Within DFT-PBE, the Pd-Ag-Sn compound PdAg5Sn2 [#25] is found to have a formation energy per atom of -0.10 eV atom⁻¹.

strontium zirconium manganese oxide (Sr2ZrMnO6) [#123] was studied in DFT-PBE (remark: not the ground state), where its formation energy per atom equals -2.74 eV atom⁻¹.

Experiment gives ZnTe (F-43m) a formation enthalpy of -119.3 kJ/mol (298 K). zinc telluride (ZnTe) [#181] was studied in r²SCAN+D3(BJ) (remark: doubtful: it includes the strain energy of another functional's geometry), where its formation energy per atom equals -0.39 eV atom⁻¹.

Within DFT-PBEsol, scandium zinc gallium carbide (ScZnGaC2) [#115] is found to have a formation energy per atom of 0.54 eV atom⁻¹.